Calculated properties

In3BN4 (P-43m) was studied in GFN1-xTB (tight binding), where its G_VRH equals 42.63 GPa, its polycrystalline Young's modulus (Hill) equals 113.0 GPa, its elastic modulus C11 equals 154.8 GPa, its elastic modulus C12 equals 83.78 GPa, its elastic modulus C44 equals 48.14 GPa and its Poisson's ratio (Voigt–Reuss–Hill average) equals 0.325.
orthorhombic Al3 Co4 Ge1 (Pmmm, #47) was studied in PET-OMat-S (machine-learned potential), where its G_VRH equals 66.94 GPa, its polycrystalline Young's modulus (Hill) equals 177.6 GPa, its Poisson's ratio (Voigt–Reuss–Hill average) equals 0.326, its aggregate compressional wave velocity V_P equals 6.139 km s⁻¹, its polycrystalline transverse sound velocity equals 3.118 km s⁻¹ and its Debye temperature derived from elastic moduli equals 457.8 K.
Within SOGGA, CuAu-ordered copper indium disulfide is found to have a G_VRH of 25.62 GPa, a polycrystalline Young's modulus (Hill) of 69.38 GPa, an elastic modulus C11 of 126.3 GPa, an elastic modulus C12 of 45.17 GPa, an elastic modulus C13 of 68.13 GPa and an elastic modulus C33 of 98.89 GPa.
MgPbPAs (I212121) was studied in PET-MAD-S 1.6 (machine-learned potential), where its G_VRH equals 21.11 GPa, its polycrystalline Young's modulus (Hill) equals 55.62 GPa, its Poisson's ratio (Voigt–Reuss–Hill average) equals 0.317, its aggregate compressional wave velocity V_P equals 3.962 km s⁻¹, its polycrystalline transverse sound velocity equals 2.050 km s⁻¹ and its Debye temperature derived from elastic moduli equals 225.3 K.
Within MACE-MPA-0 (machine-learned potential), Rb2AgSb (Cmcm) is found to have a G_VRH of 7.32 GPa, a polycrystalline Young's modulus (Hill) of 18.98 GPa, a Poisson's ratio (Voigt–Reuss–Hill average) of 0.297, an aggregate compressional wave velocity V_P of 2.438 km s⁻¹, a polycrystalline transverse sound velocity of 1.309 km s⁻¹ and a Debye temperature derived from elastic moduli of 128.4 K.
Within MACE-MPA-0 (machine-learned potential), VSi3C4 (Cm) is found to have a G_VRH of 93.25 GPa, a polycrystalline Young's modulus (Hill) of 240.0 GPa, a Poisson's ratio (Voigt–Reuss–Hill average) of 0.287, an aggregate compressional wave velocity V_P of 9.456 km s⁻¹, a polycrystalline transverse sound velocity of 5.168 km s⁻¹ and a Debye temperature derived from elastic moduli of 774.0 K.
Within MACE-MPA-0 (machine-learned potential), tetragonal Cu1 Nb5 (P4/mmm, #123) is found to have a G_VRH of 38.58 GPa, a polycrystalline Young's modulus (Hill) of 107.7 GPa, an elastic modulus C11 of 241.4 GPa, an elastic modulus C12 of 139.9 GPa, an elastic modulus C13 of 134.8 GPa and an elastic modulus C33 of 242.3 GPa.
Within MACE-MPA-0 (machine-learned potential), hexagonal Al3 Co1 Nb3 Si2 (P6̄2m, #189) is found to have a G_VRH of 72.63 GPa, a polycrystalline Young's modulus (Hill) of 193.2 GPa, an elastic modulus C11 of 247.5 GPa, an elastic modulus C12 of 151.5 GPa, an elastic modulus C13 of 151.7 GPa and an elastic modulus C33 of 309.8 GPa.
Within PET-OMat-S (machine-learned potential), CoPt2Pd (P4/mmm) is found to have a G_VRH of 77.77 GPa, a polycrystalline Young's modulus (Hill) of 205.4 GPa, an elastic modulus C11 of 347.8 GPa, an elastic modulus C12 of 96.15 GPa, an elastic modulus C13 of 144.8 GPa and an elastic modulus C33 of 256.1 GPa.
SrMgAu2Sn (I-4m2) was studied in SevenNet-0 (machine-learned potential), where its G_VRH equals 12.69 GPa, its polycrystalline Young's modulus (Hill) equals 35.45 GPa, its elastic modulus C11 equals 67.02 GPa, its elastic modulus C12 equals 46.00 GPa, its elastic modulus C13 equals 52.11 GPa and its elastic modulus C33 equals 90.97 GPa.
orthorhombic As1 Ga3 P1 Sb1 (C222, #21) was studied in PET-OMat-S (machine-learned potential), where its G_VRH equals 37.06 GPa, its polycrystalline Young's modulus (Hill) equals 91.45 GPa, its Poisson's ratio (Voigt–Reuss–Hill average) equals 0.234, its Vickers hardness H_V from an empirical formula equals 5.597 GPa, its aggregate compressional wave velocity V_P equals 4.672 km s⁻¹ and its polycrystalline transverse sound velocity equals 2.754 km s⁻¹.
Mg3Cd2ZnSe6 (P3m1) was studied in PET-OMat-S+D3(BJ) (machine-learned potential), where its G_VRH equals 15.33 GPa, its polycrystalline Young's modulus (Hill) equals 41.76 GPa, its elastic modulus C11 equals 71.12 GPa, its elastic modulus C12 equals 42.33 GPa, its elastic modulus C13 equals 36.30 GPa and its elastic modulus C33 equals 82.26 GPa.
Ir4CuPd5 (P2/m) was studied in PET-MAD-S 1.6 (machine-learned potential), where its G_VRH equals 89.56 GPa, its polycrystalline Young's modulus (Hill) equals 235.2 GPa, its maximum zone-centre vibrational frequency of the computational cell equals 241.6 cm^-1, its mixing enthalpy with respect to R3̄m Ir₂Pd₃ and R3̄m Ir₂Cu₃ equals -28.62 meV atom⁻¹, its Poisson's ratio (Voigt–Reuss–Hill average) equals 0.313 and its aggregate compressional wave velocity V_P equals 4.560 km s⁻¹.
Within GGA-PBEsol, monoclinic Ba1 Ca1 Ni1 (P2₁/m, #11) is found to have a G_VRH of 7.44 GPa, a polycrystalline Young's modulus (Hill) of 19.59 GPa, a Poisson's ratio (Voigt–Reuss–Hill average) of 0.317, an aggregate compressional wave velocity V_P of 2.647 km s⁻¹, a polycrystalline transverse sound velocity of 1.369 km s⁻¹ and a Debye temperature derived from elastic moduli of 142.3 K.
trigonal Cd1 Cl6 Cs1 Sc1 (P312, #149) was studied in GGA-PBEsol, where its G_VRH equals 5.93 GPa, its polycrystalline Young's modulus (Hill) equals 15.86 GPa, its elastic modulus C11 equals 30.60 GPa, its elastic modulus C12 equals 15.68 GPa and its elastic modulus C13 equals 11.49 GPa.
Within GGA-PBEsol, rhombohedral Cs1 Lu1 Se1 Te1 (R3m, #160) is found to have a G_VRH of 20.63 GPa, a polycrystalline Young's modulus (Hill) of 51.67 GPa, an elastic modulus C11 of 58.75 GPa, an elastic modulus C12 of 20.87 GPa and an elastic modulus C13 of 20.62 GPa.